(10-10)-oriented trigonal Sc$_{2}$C surface in P-3m1, No. 164, film thickness 8.5 Å
functional: DFT (PBEsol)
WF: 2.74 eV

NbNi7 in P-6m2, neutral Ni vacancy (site 1 of 3), 24-atom cell, Nb-rich
functional: r2SCAN+SOC
remark: doubtful: it includes the strain energy of another functional's geometry
energy of formation: 1.64 eV

tetragonal ScHf$_{2}$Pt$_{2}$ in P4/mbm, No. 127, neutral platinum vacancy, supercell of 30 atoms
functional: r2SCAN meta-GGA
mean density of states in a window of roughly ±0.4 eV centred on E$_{F}$: 0.942 states/eV per atom

tetragonal Ca$_{4}$GeSe$_{5}$ in I4, No. 79, neutral fluorine interstitial, supercell of 30 atoms
functional: DFT (PBEsol)
total spin magnetic moment of the cell: 0.931 μB
largest local magnetic moment (spin contribution): 0.147 μB

tetragonal CaF$_{2}$ in P4$_{2}$/mnm, No. 136
functional: r2SCAN meta-GGA
Voigt–Reuss–Hill shear modulus: 23.39 GPa
Hill Young's modulus E$_{H}$: 63.27 GPa
stiffness matrix element C11: 78.52 GPa
stiffness matrix element C12: 69.14 GPa
stiffness matrix element C13: 54.34 GPa
stiffness matrix element C33: 142.5 GPa
experiment: CaF2 (Fm-3m): Young's modulus = 98.6 GPa (298 K, Irtran 3); CaF2 (fluorite, Fm-3m): shear modulus = 44.4 GPa

rhombohedral Zr$_{2}$Ti$_{2}$CN$_{3}$ in R3m, No. 160
functional: DFT (PBEsol)
a-axis lattice constant: 3.125 Å
c lattice constant: 30.51 Å
calculated density: 6.412 g cm⁻³
average nearest-neighbor distance: 2.181 Å
minimum nearest-neighbour distance: 2.146 Å

monoclinic TiMo$_{6}$Al in C2/m, No. 12, neutral molybdenum vacancy (next to 3 Al, 10 Mo and 1 Ti), supercell of 24 atoms
functional: r2SCAN meta-GGA
mean density of states in a window of roughly ±0.4 eV centred on E$_{F}$: 0.750 states/eV per atom

(001)-oriented tetragonal FeAl$_{3}$ surface in P4$_{2}$/mnm, No. 136, film thickness 12.6 Å
functional: r2SCAN meta-GGA
E$_{vac}$ − E$_{CBM}$: 3.77 eV

Y2NiPd7P4 in C2/m, far pair
functional: MACE-MPA-0 (machine-learned potential)
pairwise interaction energy ΔE$_{int}$ (positive = repulsive): -0.042 eV

tetragonal W$_{2}$B in I4/mcm, No. 140, substitutional aluminum on the tungsten site, 1 in every 16 substituted
functional: DFT (PBEsol)
energy of substitution: 0.32 eV

monoclinic TaWS$_{3}$Se in Pm, No. 6, neutral sulfur vacancy (site 2 of 6), 24-atom cell, μ$_{i}$ = μ$_{i}$(pure element)
functional: r2SCAN meta-GGA
remark: doubtful: it includes the strain energy of another functional's geometry
energy of formation: 2.91 eV

Ni4AuAl3 in P4/mmm, neutral Au vacancy, 32-atom cell, from the pure elements
functional: BLYP
remark: doubtful: it includes the strain energy of another functional's geometry
energy of formation: 0.53 eV

tetragonal ScHfIr$_{2}$ in I4/mmm, No. 139
functional: DFT (PBEsol)
stiffness matrix element C13: 172.9 GPa
stiffness matrix element C33: 288.5 GPa
stiffness matrix element C44: 85.26 GPa
ν$_{VRH}$: 0.338
longitudinal sound velocity v$_{l}$ (polycrystalline): 4.457 km s⁻¹
aggregate shear-wave velocity V$_{S}$: 2.205 km s⁻¹

F₆Na₂U in No. 147
functional: optPBE-vdW
largest local magnetic moment (spin contribution): 1.980 μB

LaAlGe$_{2}$, film, in (001) orientation,, approximately 7 Å thick, indexed in the ordered unit cell, with Sn on the outermost Al sites
functional: rMS-RPBEl
WF: 3.86 eV

orthorhombic ordered SrAu$_{2}$Ga$_{1.5}$Al$_{0.5}$ in C222, No. 21, substitutional indium on the gold site (site 3 of 3), 1 in every 12 substituted
functional: r2SCAN+SOC
remark: doubtful: it includes the strain energy of another functional's geometry
energy of substitution: 0.93 eV

K2PdS2 in Pbam
functional: DFT (PBEsol)
Debye temperature from elastic constants: 249.6 K

orthorhombic ordered Sr$_{0.5}$Ca$_{0.5}$MgZnGe$_{2}$ in C222, No. 21
functional: DFT (PBEsol)
ΔH$_{f}$: -0.41 eV/atom

rhombohedral Ag$_{6}$Al in R-3, No. 148, neutral aluminum vacancy, Al-rich case, periodic cell with 28 atoms
functional: HSE06 hybrid DFT
remark: doubtful: it includes the strain energy of another functional's geometry
energy of formation: 1.15 eV

orthorhombic CoPt$_{2}$Ni in Pmm2, No. 25
functional: DFT (PBEsol)
ν$_{VRH}$: 0.327
longitudinal sound velocity v$_{l}$ (polycrystalline): 4.876 km s⁻¹
aggregate shear-wave velocity V$_{S}$: 2.470 km s⁻¹
Debye temperature from elastic constants: 350.8 K

orthorhombic YRhPtSi$_{2}$ in Cmme, No. 67, substitutional zirconium on the yttrium site, 1 in every 6 substituted
functional: DFT (PBEsol)
energy of substitution: 0.99 eV

trigonal NbW$_{3}$S$_{6}$Te$_{2}$ in P3m1, No. 156
functional: r2SCAN+SOC
mean density of states in a window of roughly ±0.4 eV centred on E$_{F}$: 0.259 states/eV per atom

(100)-oriented tetragonal Cd$_{2}$ZnSeTe$_{2}$ surface in I-4m2, No. 119, film thickness 8.8 Å
functional: optB88-vdW
E$_{vac}$ − E$_{VBM}$: 5.45 eV

(101)-oriented tetragonal LaAgOSe surface in P4/nmm, No. 129, film thickness 11.2 Å
functional: TASK
E$_{vac}$ − E$_{VBM}$: 2.77 eV